Task: estimate the HSE06 result for Cu2HgGeS4 (space group Pmn21) (at 12 GPa).
Answer: computed direct band gap 1.694 eV and median of the optical transition energies 6.594 eV
When Cu2HgGeS4 (high-temperature orthorhombic, Pmn21) at ambient pressure is measured, the band gap is 1.6 eV.